Task: estimate the transition-state theory on rev-vdW-DF2//r²SCAN+rVV10 result for the reaction O-H* + HBpin → O-B(pin)* + H2 (HBpin = pinacolborane) on model SiOCH: methylated a-SiO2, 2.8 Si-CH3 nm⁻², 1.4 OH nm⁻² (1.45 nm² cell, gas at 10 Pa) (remark: this method missed its lab check on sticking probabilities; one patch of a glass that a learned potential made; the slab may have a lower form).
Answer: common logarithm of the net per-site reaction rate in s⁻¹ at 150 °C, competition from other reactions ignored -11.8, common logarithm of the net per-site reaction rate in s⁻¹ at 250 °C, competition from other reactions ignored -9.7, common logarithm of the net per-site reaction rate in s⁻¹ at 350 °C, competition from other reactions ignored -8.3 and common logarithm of the net per-site reaction rate in s⁻¹ at 450 °C, competition from other reactions ignored -7.2

Q: What does r2SCAN give for Zn at the Σ13 (431)[-111] symmetric tilt grain boundary in bcc Mo (one solute atom per 1.01 nm²) (remark: not checked against measurements)?
A: The surface segregation energy from a substitutional site in bulk Mo, solute at its most stable site on either fracture surface (negative if bound) is -1.40 eV.

Task: estimate the CCSD(T)//ωB97X-D3(BJ) result for the gas-phase dissociative electron attachment e⁻ + CH2NHMe → NHMe + CH2⁻ (parent molecule: methylaminomethyl radical) (remark: not checked against measurements).
Answer: thermochemical threshold at 0 K 3.55 eV

Q: What does LDA give for polar orthorhombic ZrO2 (space group Pca2₁) ((001) film at +1% biaxial strain) (remark: not checked against measurements)?
A: The ⟨ε^S⟩, static relative permittivity is 25.5, the static relative permittivity εr along the film normal at constant strain is 26.1, the mean high-frequency relative permittivity is 5.51, the clamped static relative permittivity along a (long axis) is 22.0, the static dielectric constant along b at fixed strain is 28.4 and the static relative permittivity εr along the polar c-axis at constant strain is 26.1.

Q: What does PBEsol + spin-orbit coupling + Boltzmann transport give for P-3m1 Pt2Al3(01-12) with a flat, clean surface (151 Å² surface cell) (remark: the same calculation in r2SCAN missed its lab check on pure metals)?
A: The diffuse scattering fraction 1 - p (0 for specular scattering) is 0.544, the Δρ·d per surface, thick-film limit, averaged over current directions is 16.23 μΩ cm nm, the resistivity size-effect coefficient per surface, Δρ × t, thick-film limit, transport along [2-1-10] is 2.62 μΩ cm nm, the resistivity size-effect coefficient per surface, Δρ × t, thick-film limit, transport along [01-1-1] is 30.18 μΩ cm nm, the drift-momentum loss fraction 1 − p on electron scattering, as calculated before relaxation (specular = 0) is 0.523 and the surface-scattering contribution to the resistivity–thickness product per surface, thick-film limit, for fully diffuse scattering (p = 0) is 29.85 μΩ cm nm.

Task: estimate the r2SCAN result for a Ga atom (bonded to 4 O; 3.66 Å from the defect) at an O vacancy holding two H (charge +2; as one H on metal and a hydroxyl; the missing O was bonded to 2 Ga and 1 Zn; nearest metals Ga at 1.9 Å, Ga at 2.0 Å, Zn at 2.9 Å, Ga at 3.3 Å and Ga at 3.3 Å) in amorphous oxide with a metal composition of In:Ga:Zn = 1:3:2 (remark: such values missed their lab check; a learned potential made the glass).
Answer: ⁷¹Ga quadrupole coupling C_Q (eQV_zz/h) -14.0 MHz and quadrupolar asymmetry 0.66

Q: What does transition-state theory with Eckart tunneling on PW6B95-D3(BJ)//ωB97X-D3(BJ) give for the protolytic elimination of H2 from SiHCl3 + HCl to form SiCl4 in the gas phase (remark: the same calculation in ωB97M-V missed its lab check on rates)?
A: The decadic logarithm of the reaction rate constant in cm³ per molecule per second at 100 °C in the high-pressure limit is -36.9, the decadic logarithm of the reaction rate constant in cm³ per molecule per second at 200 °C in the high-pressure limit is -31.8, the decadic logarithm of the reaction rate constant in cm³ per molecule per second at 300 °C in the high-pressure limit is -28.5 and the decadic logarithm of the reaction rate constant in cm³ per molecule per second at 400 °C in the high-pressure limit is -26.1.

Q: What does PBEsol on rescaled r²SCAN geometries give for a freestanding 0.45 nm (110) film of W [#229] (2 atomic layers, 300 K, current along [001]) (remark: not checked against measurements)?
A: The conductance per unit width in the ballistic limit (Fermi energy shifted by -0.2 eV) is 8.55 G₀/nm, the conductance per unit width in the ballistic limit (Fermi energy shifted by -0.1 eV) is 9.31 G₀/nm, the conductance per unit width in the ballistic limit (Fermi energy shifted by +0.1 eV) is 10.2 G₀/nm and the conductance per unit width in the ballistic limit (Fermi energy shifted by +0.2 eV) is 9.56 G₀/nm.

Q: What does PBEsol ΔSCF on HSE06 geometries give for a Si atom (bonded to 1 H at 1.49 Å, 1 O at 1.63 Å and 2 Ge at 2.36 Å; 0.4 Å into the Si0.75Ge0.25 from the Si0.75Ge0.25/SiO2 interface at the channel's lower face) in a stack of HfO2/SiO2 on Si0.75Ge0.25(001) pseudomorphically strained to Si (remark: atoms' shifts narrowly missed their lab check; one small model of the interface; the alloy is an ordered stand-in; the frozen core made Si's shifts 12% too large in test molecules)?
A: The Si 2p core-level shift with respect to the mean binding energy in the Si0.75Ge0.25 interior is 0.95 eV, the initial-state Si 2p CLS (vs. Si0.75Ge0.25 interior average) is 0.40 eV and the total minus initial-state Si 2p core-level shift (both relative to the mean line inside the Si0.75Ge0.25) is 0.55 eV.

Q: What does PBEsol on rescaled r²SCAN geometries give for O bound to the B vacancy in TiB2 [#191] (remark: not checked against measurements)?
A: The log10 of the vacancy concentration per host atom required to trap 50% of the O at 100 °C is -46.2, the log10 of the vacancy concentration per host atom required to trap 50% of the O at 400 °C is -25.9 and the log10 of the vacancy concentration per host atom required to trap 50% of the O at 800 °C is -16.6.

Task: estimate the CCSD(T)//ωB97X-D3(BJ) result for the gas-phase dissociative electron attachment e⁻ + PH2(iPr) → PH2 + iPr⁻ (remark: not checked against measurements).
Answer: thermochemical threshold at 0 K 3.07 eV

Q: What does RPBE//rev-vdW-DF2 give for the reaction CH3NHC* → CH3NC* + H* on Cu(111) (remark: not checked against measurements)?
A: The surface reaction energy ΔE, each adsorbate in its own cell is -0.05 eV.

Task: estimate the rev-vdW-DF2 result for an adlayer of OH on Si-terminated TiSi2(111) in the C54 phase (1.36 nm² cell) (remark: the surface itself rearranges; lies above a mixture of thinner and denser layers in rev-vdW-DF2).
Answer: eΦ at an adsorbate coverage of 2.2 per nm² 4.50 eV, average net Bader charge on each adsorbate at 2.2 nm^-2 -0.81 e, eΦ at an adsorbate coverage of 4.4 per nm² 4.07 eV and average net Bader charge on each adsorbate at 4.4 nm^-2 -0.82 e

Task: estimate the HSE06 ΔSCF result for a Ge atom (bonded to 4 Ge at 2.45 to 2.47 Å; 8.0 Å into the Ge from the interface) in a stack of nitrided GeO2 on (001) germanium (remark: atoms' shifts narrowly missed their lab check; one small model of the interface).
Answer: ΔBE(Ge 2p) vs. the mean in the Ge interior 0.00 eV

Task: estimate the r²SCAN+rVV10 result for Ir single atom + V_Se(top) + V_Se(bottom), same column, in free-standing 1H-WSe2 monolayer (remark: this method missed its lab check).
Answer: −ΔE_ads at the most stable site, relative to the free atom 5.41 eV, saddle-point energy for passing through, measured from the free-atom limit -4.72 eV, ΔE at the most stable site vs. bulk Ir 2.17 eV, energy change on moving one Ir atom from the bulk to the transition state for crossing the sheet 2.86 eV, energy at the most stable site relative to an adatom on the pristine sheet -2.86 eV and ΔETS for passing through the sheet (ref. adatom on pristine sheet) -2.17 eV

Task: estimate the ωB97M-V//PBE0-D3(BJ) result for the gas-phase reaction Mg(Me-amd)2 + H2O → Mg(OH)(Me-amd) + HMe-amd (Me-amd: N,N'-dimethylacetamidinato) (remark: not checked against measurements; the saddle lies below the separated products; the reactants first form a complex; the barrier from the reactants' complex may be much higher).
Answer: single-step enthalpy barrier at 298 K from separated reactants -43.5 kJ mol⁻¹, Δ‡G (one step, 298 K, 1 bar, from separated reactants) 4 kJ mol⁻¹, Δ‡G (one step, 500 K, 1 bar, from separated reactants) 37 kJ mol⁻¹ and Δ‡G (one step, 700 K, 1 bar, from separated reactants) 70 kJ mol⁻¹